Compound  Space group  System  Functional  Remark  Result
PbCd3SeTe3  Pmm2  -0.5% (001) biaxial strain  PET-OMat-S (machine-learned potential)  -  strain energy per atom 0.167 meV per atom; mean in-plane stress σ∥ (positive = tensile) -0.143 GPa
MgVRh2  Fm-3m  -  PET-OMat-S (machine-learned potential)  -  ΔEf -0.42 eV per atom
CsMgAlP2  C2/m  on the lattice of CsCdAlP2  DFT-HSE06  -  calculated bandgap energy 2.29 eV
Zn2Si2P3Sb  C2  keeping the Zn2Si2P3As lattice  DFT-HSE06  -  calculated Eg (direct) 1.390 eV; hole effective mass mh* harmonically averaged over directions 0.238 mₑ
uranium borocarbide (UBC)  Cmcm  +2.4% (001) biaxial strain  PET-OMat-S (machine-learned potential)  -  strain energy per atom 16.52 meV per atom; mean in-plane stress σ∥ (positive = tensile) 9.181 GPa
LaAg2Pb2  I4/mmm  -  HSE03  -  calculated bandgap energy 0.00 eV
BaSrZr2O6  Amm2  -2% (100) biaxial strain  DFT-PBEsol  doubtful: the result may have an error that comes from the set-up or the analysis  hole effective mass mh* harmonically averaged over directions 1.228 mₑ
Hg6S4SeTe  P3m1  -1% axial strain in the [11-20] direction  PBE0  doubtful  calculated bandgap energy 0.74 eV